First-principles data

Rh5V2Si (Pbam, orthorhombic) by DFT (r2SCAN) => rms Fermi velocity 1.48 10⁵ m/s, plasma frequency along the a axis 1.56 eV, b-axis plasma energy ħω_p 1.90 eV, unscreened plasma frequency along c 1.85 eV
Ir2Bi2O7 pyrochlore by DFT (PBEsol) => compression modulus 203 GPa
HfTeO5 (P21/c, monoclinic) by the study of doping limits (r2SCAN, against HSE06's band edges) => E_F − E_V at the p-type doping limit 1.34 eV
Zr2CSe MAX phase (P63/mmc) by DFT (PBEsol) => compression modulus 167 GPa
Co2Mn3 (R-3m, rhombohedral) by DFT (r2SCAN) => shear elastic modulus 80 GPa, E 196 GPa
ZnLa2O4 (P42/ncm, tetragonal) by DFT (r2SCAN) => net spin moment 0.00 μB/atom
HfSrO3 (Cmcm, orthorhombic) by r2SCAN+rVV10 => density 7.69 g/cm³, energy relative to competing phases -46 meV atom⁻¹, cohesive energy 7.15 eV per atom [experimental value: HfSrO3 (perovskite): density = 7.74 g/cm³ (from unit-cell volume)]
MnBi2Se4 (R-3m, rhombohedral) by r2SCAN+rVV10 => DOS effective mass of electrons m_de 0.14 mₑ, hole DOS mass 1.60 mₑ, minimum energy separation to the next conduction band for states near the CBM 0.63 eV, minimum directional electron effective mass 0.14 mₑ, effective electron mass m_n* in the direction of largest mass 0.74 mₑ, magnitude of the exchange splitting of the conduction band edge 0.17 eV
Lu7HfW8O32 (C2) by hybrid DFT (HSE06) => V/N 11.7 Å³ per atom
GeSe3 (P21/m, monoclinic), (001) face, against: water by band alignment in G0W0 (on r2SCAN's bands) (remark: from the mean of two faces 0.3 eV apart; the crystal distorts in a learned potential) => E_vac − E_VBM at the G0W0 level 5.26 eV, EA (G0W0) 4.76 eV, E_CBM − E(H⁺/H₂) at pH 7 (G0W0, vacuum energy scale) -0.73 eV, G0W0 driving force for oxygen evolution at pH 7 0.01 eV, G0W0 limiting driving force for water splitting at pH 7 -0.73 eV
Pt2CeSi2 (P4/nmm, tetragonal), (111) face by DFT (r2SCAN) => vacuum work function 4.07 eV
CsMo3S3 (P63/m), (10-10) surface by the study of adsorption in BEEF-vdW (on RPBE's structures) => BEEF-vdW ensemble uncertainty in the H adsorption energy 0.15 eV, BEEF-vdW ensemble uncertainty in the S adsorption energy 0.12 eV, BEEF-vdW error estimate for the adsorption energy of hydrogen relative to that of sulfur 0.14 eV
MoTi4N4 (I4/m, tetragonal), (310) face by DFT (r2SCAN) => surface formation energy 1.78 J/m^2
HgCu2SiSeS3 (Cm, monoclinic), (110) face by r2SCAN+rVV10 (remark: about 0.4 eV more on a face of like energy; a learned potential puts a cut that couldn't be used 0.12 J/m² lower) => depth of the conduction band minimum below the vacuum level in semilocal DFT 4.41 eV, semi-local DFT ionization potential (IP) 5.02 eV
BiTeSe3 (P21/m) by r2SCAN+rVV10 => net spin moment 0.00 μB/atom
PtAsS (P213, cubic) by DFT (r2SCAN) => E_form -0.45 eV per atom
CoMoTi4 (Cmmm, orthorhombic), (010) face by RPBE => adsorption energy of intact CO2 (RPBE) -3.05 eV
B2 InLa by DFT (PBEsol) => shear elastic modulus 22 GPa, E 57 GPa
Bi8SnGe7Se20 (P3m1) by hybrid DFT (HSE06) => calculated band-gap energy 0.77 eV
Mg2GeO4 (Pnma) by DFT (r2SCAN) => E_form -2.55 eV per atom
SrAlSiN3 (Cc) by hybrid DFT (HSE06) => calculated band-gap energy 4.62 eV
rock-salt ScS (Fm-3m), (210) surface by DFT (r2SCAN) => vacuum work function 2.65 eV
spinel ZnIn2O4 (Fd-3m) by r2SCAN+U => calculated min. direct gap 1.93 eV
NiB2O4 (C2/c, monoclinic) by r2SCAN+U => net spin moment 0.00 μB/atom